1. Ge6 S2 Se3 Te1 (P1, no. 1), biaxial ε_∥ = -1%, (001) plane: WC (remark: doubtful: the gap is so narrow that the bands may be crossed or inverted) theoretical band gap 0.1 eV
2. Ag2 Cd1 S1 Sn1 Te3 (P1, no. 1): HSE06 theoretical band gap 1.0 eV
3. PtSeO4 (Cmcm), at 2.5 GPa: GW (G0W0 from HSE06) theoretical band gap 1.9 eV
4. Bi1 Cu1 Sn1 (P-43m, no. 215): HSE06 theoretical band gap 0.0 eV
5. As1 Ca4 Cs4 P1 Sb2 (Aem2, no. 39), P = 4.5 GPa: BEEF-vdW theoretical band gap 1.7 eV
6. C6H8O2 (C2/c, no. 15), P = 8 GPa: PBEsol+D3 theoretical band gap 2.0 eV
7. Ag2 S1 Se3 Si1 Zn1 (Cm, no. 8): evGW0@r²SCAN theoretical band gap 1.9 eV
8. In3 N6 Sc2 Y1 (P3m1, no. 156): r²SCAN theoretical band gap 1.7 eV
9. Ag1 Hg1 Li1 S3 Sn1 Te1 (P1, no. 1): HSE06 theoretical band gap 1.3 eV
10. Co2 Ge3 Nb3 W1 (Amm2, no. 38): HISS theoretical band gap 0.0 eV
11. Cu1 F2 (Cmce, no. 64), in the unit cell of AuF2: r²SCAN+D3(BJ) theoretical band gap 0.4 eV
12. Ag4 Cd2 Ge1 S8 Sn1 (Pm, no. 6): PBEsol theoretical band gap 0.4 eV